r2SCAN+U gives Li6Mg7Ni12Ta2O27 (P-3m1) a formation energy of -2.1 eV/atom. r2SCAN predicts that NaCuGa2Te4 (I-42m) has a formation energy of -0.5 eV/atom. r2SCAN predicts that KAgTa2O6 (R32) has a formation energy of -2.6 eV/atom. r2SCAN predicts that BaNb3VO6 (Pmmm) has a formation energy of -2.7 eV/atom. r2SCAN predicts that Al6TeO12 (R-3) has a formation energy of -2.8 eV/atom. r2SCAN predicts that Ti3AlC2 (P63/mmc) has a formation energy of -0.9 eV/atom. PBEsol gives KZnGaAl2P4 (P3m1) a formation energy of -0.5 eV/atom. r2SCAN predicts that LaYSn2O7 (Imma) has a formation energy of -2.8 eV/atom. r2SCAN+rVV10 gives Ta5Sb3As (Cm) a formation energy of -0.3 eV/atom. r2SCAN+rVV10 predicts that Cs2Hg2ZnTe4 (Ibam) has a formation energy of -0.7 eV/atom. HSE06 gives GeSiB2As4O13 (P1) a formation energy of -1.8 eV/atom. r2SCAN predicts that Li2TiO2 (P3m1) has a formation energy of -2.3 eV/atom.